First-principles data

[r²SCAN] monoclinic Bi2WO6 (P2/c): D_calc = 9.14 g/cc, ΔE vs. competing phases = 59 meV/atom, cohesive energy (E_coh) = 5.07 eV atom⁻¹; vs expt.: Bi2WO6 (Pca21): density 9.5 g/cm³